Hg1 K2 Te2 (I4/mmm) by HSEsol -> photon energy at which the absorption coefficient reaches 10 μm⁻¹ 3.482 eV, reflectance R at λ = 589 nm 14.28 %, n(589 nm) 2.215, k at 589 nm 0.000, n(193 nm) 1.788, k at 193 nm 0.873
F4 Hg1 Sr1 (P4/mmm) by HSE12s -> photon energy at which the absorption coefficient reaches 10 μm⁻¹ 5.998 eV, reflectance R at λ = 589 nm 4.810 %, n(589 nm) 1.562, k at 589 nm 0.000, n(193 nm) 1.847, k at 193 nm 0.254
YAgF4 (P4/mmm), on the lattice of LaAgF4 by PBE0-1/3 -> photon energy at which the absorption coefficient reaches 10 μm⁻¹ 9.142 eV, reflectance R at λ = 589 nm 3.534 %, n(589 nm) 1.463, k at 589 nm 0.000, n(193 nm) 1.556, k at 193 nm 0.000
K1 P1 S2 (P-3m1) by DFT-r2SCAN -> photon energy at which the absorption coefficient reaches 10 μm⁻¹ 1.736 eV, reflectance R at λ = 589 nm 42.57 %, n(589 nm) 4.615, k at 589 nm 0.784, n(193 nm) 0.590, k at 193 nm 1.823
Al1 Ba1 Hf1 Ir1 (F-43m) by DFT-r2SCAN -> photon energy at which the absorption coefficient reaches 10 μm⁻¹ 0.989 eV, reflectance R at λ = 589 nm 60.79 %, n(589 nm) 4.680, k at 589 nm 3.934
Ge6 O8 Si1 (F-43m) by DD-r²SCANH -> photon energy at which the absorption coefficient reaches 10 μm⁻¹ 5.058 eV, reflectance R at λ = 589 nm 11.23 %, n(589 nm) 2.008, k at 589 nm 0.000, n(193 nm) 2.579, k at 193 nm 0.878
Cl1 Cs2 O1 Rb1 (P4/mbm) by DFT-PBEsol -> photon energy at which the absorption coefficient reaches 10 μm⁻¹ 3.172 eV, reflectance R at λ = 589 nm 9.935 %, n(589 nm) 1.916, k at 589 nm 0.083, n(193 nm) 2.088, k at 193 nm 0.798
Hg1 Li2 Te2 (I4/mmm) by rMGGAC -> photon energy at which the absorption coefficient reaches 10 μm⁻¹ 2.947 eV, reflectance R at λ = 589 nm 20.89 %, n(589 nm) 2.678, k at 589 nm 0.109, n(193 nm) 1.530, k at 193 nm 2.099
Cu2 O6 Rb1 Sc3 (C2/m) by CAM-B3LYP -> photon energy at which the absorption coefficient reaches 10 μm⁻¹ 7.958 eV, reflectance R at λ = 589 nm 8.212 %, n(589 nm) 1.803, k at 589 nm 0.000, n(193 nm) 2.062, k at 193 nm 0.000
Mg1 Pb2 S2 Se1 (I4/mmm) by MGGAC -> photon energy at which the absorption coefficient reaches 10 μm⁻¹ 2.568 eV, reflectance R at λ = 589 nm 30.69 %, n(589 nm) 3.465, k at 589 nm 0.243, n(193 nm) 1.705, k at 193 nm 1.793
Rb2NaIrO6 (Fm-3m) by SCAN0 -> photon energy at which the absorption coefficient reaches 10 μm⁻¹ 2.824 eV, reflectance R at λ = 589 nm 24.48 %, n(589 nm) 2.958, k at 589 nm 0.019, n(193 nm) 1.355, k at 193 nm 0.000
Hg1 Rb1 Te1 Tl1 (F-43m) by B3LYP -> photon energy at which the absorption coefficient reaches 10 μm⁻¹ 2.244 eV, reflectance R at λ = 589 nm 35.47 %, n(589 nm) 3.939, k at 589 nm 0.150, n(193 nm) 1.125, k at 193 nm 1.886
F6 Rb2 Ti1 (Fm-3m), on the lattice of Cs2TiF6 by B3PW91 -> photon energy at which the absorption coefficient reaches 10 μm⁻¹ 7.739 eV, reflectance R at λ = 589 nm 3.016 %, n(589 nm) 1.420, k at 589 nm 0.000, n(193 nm) 1.579, k at 193 nm 0.000
SrMg2Sb2 (I4/mmm) by DFT-r2SCAN -> photon energy at which the absorption coefficient reaches 10 μm⁻¹ 2.002 eV, reflectance R at λ = 589 nm 43.27 %, n(589 nm) 4.694, k at 589 nm 0.822, n(193 nm) 0.785, k at 193 nm 2.125
ordered K0.5Na0.5CsSe (P4mm) by r²SCAN+D3(BJ) -> photon energy at which the absorption coefficient reaches 10 μm⁻¹ 3.036 eV, reflectance R at λ = 589 nm 14.95 %, n(589 nm) 2.261, k at 589 nm 0.007, n(193 nm) 1.219, k at 193 nm 1.152
C6 Cs2 N6 Os1 Zn1 (Fm-3m) by DFT-PBEsol -> photon energy at which the absorption coefficient reaches 10 μm⁻¹ 4.425 eV, reflectance R at λ = 589 nm 10.70 %, n(589 nm) 1.972, k at 589 nm 0.000, n(193 nm) 1.801, k at 193 nm 0.337
Ca1 F4 Hg1 (P4/mmm) by DFT-r2SCAN -> photon energy at which the absorption coefficient reaches 10 μm⁻¹ 4.541 eV, reflectance R at λ = 589 nm 6.087 %, n(589 nm) 1.655, k at 589 nm 0.000, n(193 nm) 1.657
Hg1 Mg4 O6 Zn1 (P-3m1) by mBJ -> photon energy at which the absorption coefficient reaches 10 μm⁻¹ 3.147 eV, reflectance R at λ = 589 nm 10.85 %, n(589 nm) 1.982, k at 589 nm 0.012, n(193 nm) 1.910, k at 193 nm 0.411
SnCdSe2 (Pmmn) by r²SCAN+rVV10 -> photon energy at which the absorption coefficient reaches 10 μm⁻¹ 1.448 eV, reflectance R at λ = 589 nm 44.99 %, n(589 nm) 3.954, n(193 nm) 1.622, k at 193 nm 2.002
Cl1 Lu1 Se1 (F-43m) by TASK -> photon energy at which the absorption coefficient reaches 10 μm⁻¹ 4.680 eV, reflectance R at λ = 589 nm 14.19 %, n(589 nm) 2.208, k at 589 nm 0.000, n(193 nm) 2.653, k at 193 nm 1.760
Cl2 F2 In1 Rb1 (P4/mmm), on the lattice of CsInF2Cl2 by RS-DDH -> photon energy at which the absorption coefficient reaches 10 μm⁻¹ 7.611 eV, reflectance R at λ = 589 nm 3.945 %, n(589 nm) 1.496, k at 589 nm 0.000, n(193 nm) 1.642, k at 193 nm 0.000
KAsS2 (P-3m1) by DFT-r2SCAN -> photon energy at which the absorption coefficient reaches 10 μm⁻¹ 2.116 eV, reflectance R at λ = 589 nm 37.98 %, n(589 nm) 4.158, k at 589 nm 0.461, n(193 nm) 0.532, k at 193 nm 1.679
ordered K0.5Na0.5LiSe (P4mm) by DFT-r2SCAN -> photon energy at which the absorption coefficient reaches 10 μm⁻¹ 4.003 eV, reflectance R at λ = 589 nm 13.27 %, n(589 nm) 2.146, k at 589 nm 0.000, n(193 nm) 2.314, k at 193 nm 1.238
Mg1 S2 Se1 Sn2 (I4/mmm), on the lattice of MgPb2S2Se by PBE0 -> photon energy at which the absorption coefficient reaches 10 μm⁻¹ 2.207 eV, reflectance R at λ = 589 nm 36.10 %, n(589 nm) 3.997, k at 589 nm 0.224, n(193 nm) 1.460, k at 193 nm 1.855